Computed values

| crystal | theory | shortest C–N bond length between adsorbate and surface [Å] | shortest C–Ti bond length between adsorbate and surface [Å] | d_max(C-H) within the adsorbate [Å] | C–C bond distance in the adsorbate [Å] |
|---|---|---|---|---|---|
| C2H2 on the N/Ti-terminated (100) surface of TiN | rev-vdW-DF2 | 1.44 | 2.17 | 1.12 | 1.36 |